MgSbAs in Pna2$_{1}$
functional: optPBE-vdW
E$_{f}$: -0.24 eV per atom

AgSn in P21/m
functional: DFT-PBEsol
remark: without LO-TO splitting
ω$_{max}$(Γ): 153 cm^-1